Computed values

Pb$_{5}$Bi$_{2}$Te$_{8}$ (space group P-3m1)
functional: r²SCAN+rVV10
bismuth electric field gradient (V$_{zz}$): -0.35 ×10²¹ V/m²
EFG asymmetry parameter η at the Bi site: 0.00
magnitude of the Bi quadrupole coupling constant: 3.58 MHz
highest ν$_{NQR}$(Bi): 0.596 MHz

Y$_{2}$RuZn$_{4}$ (space group P4/nmm)
functional: DFT (r2SCAN)
ruthenium electric field gradient (V$_{zz}$): 14.4 ×10²¹ V/m²
EFG asymmetry parameter η at the Ru site: 0.00
magnitude of the Ru quadrupole coupling constant: 160 MHz
highest ν$_{NQR}$(Ru): 48.0 MHz
zinc electric field gradient (V$_{zz}$): -4.89 ×10²¹ V/m²
EFG asymmetry parameter η at the Zn site: 0.65